Computed values

HSE06 ΔSCF on r2SCAN+rVV10 geometries gives an F atom (bonded to Si of the surface) of reacted BF3 (split into BF2 (on N and Si) and F (on Si)) on β-Si3N4 (0001) surface without adsorbates (adsorbate coverage of 0.67 per nm²) (remark: its lab check passed, but had no case like this; the surface is metastable, as it has a lower form; other products may be lower) a F 1s core ionization energy (relative to the vacuum level of the surface with no adsorbate, calibrated using one experimental peak) of 691.83 eV.
PBEsol on HSE06 geometries gives F incorporated on the O sublattice next to Y incorporated on the Hf sublattice (FO–YHf) in HfO2 (space group Pca2_1) (charge +1, spin 1/2, on the O site with 3 Hf at a mean 2.10 Å, about C1 symmetry, nucleus: O with 3 Hf at 2.09 to 2.17 Å, 2.7 Å from the atom with the most spin) (remark: the electron may be partly the host's own) an isotropic ¹⁷O hyperfine constant A_iso of -5.04 MHz, a ¹⁷O anisotropic HFCC A_aniso (A∥ = A_iso + 2A_aniso) of -10.9 MHz, a ¹⁷O quadrupole coupling constant of 0.92 MHz and a Voronoi spin population of the atom of 0.069 electrons.
r2SCAN+rVV10 predicts that the etch step (*O)3Si(OSi(CH3)3) + HCl(g) → (*O)3SiCl + Si(CH3)3(OH)(g) (HCl replacing OSi(CH3)3) on amorphous SiO2 with 2.1 OSiMe3 and 2.1 OH per nm² (at the Si that starts bonded to O at 1.59, O at 1.61, O at 1.65 and O at 1.65 Å, whose 1.59 Å bond breaks, 1.45 nm² cell) (remark: one patch of a glass that a learned potential made; one site of one small amorphous model) has a ΔE_ZPE of adsorption into the pre-reaction state of 0.05 eV and a ZPVE term in ΔEr (sep. reactants → sep. products) of 0.04 eV.
rev-vdW-DF2//r2SCAN+rVV10 predicts that the etch step (*Si)2(*SiF)SiF → the surface without it + SiF2(g) (SiF2 leaving, with its neighbour's F; doped with As; As in place of a subsurface Si, two bonds from the site) on F/Si(100)-(2×1) with F-Si-Si-F dimers (cell area 1.18 nm²) (remark: r2SCAN+rVV10 missed its lab check on desorption; a state is metallic, and so sensitive to the k-mesh; for the first to leave a perfect terrace; for very heavy doping, and the dopant's effect is uncertain by about 0.1 eV) has an energy change on reaction to the separated products of 3.62 eV.
DFT-r2SCAN predicts that an O atom (bonded to 2 In and 1 Zn; 2.78 Å from the defect) at an O vacancy holding two H (charge 0; as two H on metals; the missing O was bonded to 2 Ga and 1 Zn; nearest metals Ga at 1.6 Å, Ga at 2.1 Å, Zn at 2.1 Å, Ga at 3.2 Å and In at 3.5 Å) in amorphous In-Ga-Zn oxide (In:Ga:Zn = 10:1:1) (remark: such values missed their lab check; a learned potential made the glass; includes a lasting rearrangement of the glass) has a ¹⁷O C_Q of 2.59 MHz and a η (EFG) of 0.64.
HSE06 ΔSCF on r2SCAN geometries predicts that an O atom (of a hydroxyl; neighbours Ga at 1.90 Å (which has 4 O), Ga at 2.04 Å (5 O); H at 0.982 Å; 0.98 Å from the defect) at interstitial H (charge +1; as a hydroxyl; nearest metals Ga at 2.3 Å, Ga at 2.4 Å, Ga at 2.6 Å, Zn at 2.6 Å and Ga at 3.1 Å) in a-GaZnO (Ga:Zn = 5:1) (remark: a learned potential made the glass; without the cell's charged background, about 0.2 eV higher per unit of positive charge) has an oxygen 1s core-level binding energy minus its mean value in the film without defects of 1.60 eV.
r2SCAN+rVV10 gives Nb_6 cluster on hydroxylated α-Al2O3(0001) with 15.3 bridging OH groups per nm² (unreacted with the surface) (remark: this method missed its lab check; may include a change of the surface itself; rests on an intact structure that is metastable against reacting with the surface; the program warned about an electronic state; the flat form isn't level) a heaped or upright minus flat-lying energy difference of -2.20 eV.
DFT-r2SCAN predicts that N incorporated on the O sublattice next to N incorporated on the O sublattice (NO–NO) in rutile GeO2 (space group P4_2/mnm) (charge -1, C1 symmetry, local vibrational mode: the 2nd highest of 2, mainly a stretch of Ge-N) (remark: its lab check passed, but had no case like this; may lie within the host's longitudinal optical band) has a harmonic wavenumber ν̃ of 896 cm⁻¹, a harmonic vibrational wavenumber after double ¹⁴N → ¹⁵N substitution of the defect's two N atoms of 876 cm⁻¹ and a harmonic vibrational wavenumber after ¹⁶O → ¹⁸O isotopic substitution of one O atom near the defect of 888 cm⁻¹.
r2SCAN with HSE06 band edges predicts that W on Be's site in wurtzite BeO (space group P63mc) (with the pure elements as reservoirs) (remark: not checked against measurements) has an E_form (EF at midgap) of 10.49 eV and an equilibrium charge state for a mid-gap Fermi level of 1 e.
optB88-vdW//rev-vdW-DF2 gives the dissociation of Ni(CH3NC(CH3)NCH2)* into Ni* and CH3NC(CH3)NCH2* on Al-terminated Ni2Al3(10-11) (remark: the same calculation in rev-vdW-DF2 missed its lab check; the saddle has no imaginary mode on a rigid slab) a transition-state energy relative to the adsorbed reactant of 0.65 eV.
HSE06 on r2SCAN geometries gives an O atom (bonded to 2 In and 1 Zn; 2.86 Å from the defect) at an O vacancy holding one H (charge -1; as H on metal; the missing O was bonded to 3 In; nearest metals In at 1.8 Å, In at 2.3 Å, In at 2.5 Å, Zn at 2.9 Å and Ga at 3.0 Å) in amorphous In-Ga-Zn oxide (In:Ga:Zn = 2:3:1) (remark: such values missed their lab check; a learned potential made the glass; metals trap two of the electrons, and in HSE06 such forms are almost never as stable as charge +1) a ¹⁷O C_Q of 6.42 MHz.
HSE06 on r2SCAN geometries gives an O atom (neighbours Ga at 1.88 Å (which has 4 O), Ga at 1.92 Å (3 O), Ga at 1.96 Å (5 O); 5.45 Å from the defect) at an O vacancy holding one H (charge 0; as H on metal; the missing O was bonded to 1 In and 2 Ga; nearest metals Ga at 1.8 Å, Ga at 2.2 Å, In at 2.4 Å, In at 3.2 Å and In at 3.7 Å) in InGaZnO4 (amorphous, quench rate = 3 K/ps) (remark: a learned potential made the glass; it may ionize in a larger cell; this form is never the stable one in HSE06) an integrated s spin density within the atom's PAW sphere of 0.011 electrons and an on-site p spin magnetisation within the PAW radius of 0.055 electrons.